1. Na<sub>2</sub>CdSiSe<sub>4</sub> (#121): PBEsol Debye temperature from elastic constants 195.2 K
2. LaSc<sub>2</sub>AlO<sub>6</sub> (#146): vdW-DF-cx electron effective mass 3.38 m_0